First-principles data

Crystal  Method  P-Br bond distance to the departing ligand in the reactant complex [Å]  Total Mayer-Wiberg bond order to the leaving ligand  k_rel (relaxed force constant) of the bond undergoing dissociation [N/m]  q_Bader(LG), reactant (LG = leaving group) [e]  Electronic bond dissociation energy without fragment relaxation [kJ mol⁻¹]
gas-phase reaction PBr → P + Br  PBE0-D3(BJ)  2.171  1.27  256  -0.39  297